First-principles data

Sc2NS (R-3m, No. 166) by HSE => electronic density of states near the Fermi level (within about 0.2 eV) 0.277 states/eV per atom, average electron speed at the Fermi level 6.338 10⁵ m/s
Ba2SrNb2O8 (R-3m, No. 166) by DD-RSH-CAM => theoretical minimum direct band gap 7.577 eV
As2Sb2S3Se3 (R3m, No. 160) by r²SCAN => electron effective mass m* 0.29 m₀
InGa5As6 (R3) by PET-MAD-S 1.6 (machine-learned potential) (remark: without LO-TO splitting) => top zone-centre optical mode 257 cm^-1
CaCuNiP2 (I-4m2, No. 119) by HSE12s+SOC => cell volume per atom 14.7 Å3/atom
Na2InGaSe4 (I-4, No. 82) by DFT-LDA => cell volume per atom 27.3 Å3/atom
AgAl5 (P-62m, No. 189) by r²SCAN => ρ_calc 4.090 g/cm^3, average nearest-neighbor distance 2.829 Å, unit-cell parameter a 4.905 Å, cell parameter along the c axis 4.730 Å, average nearest-neighbor distance at the 12-coordinate Al site 2.853 Å
KNa2POS3 (Cm, No. 8) by DFT-LDA => hole eff. mass (directional harmonic avg.) 0.956 m₀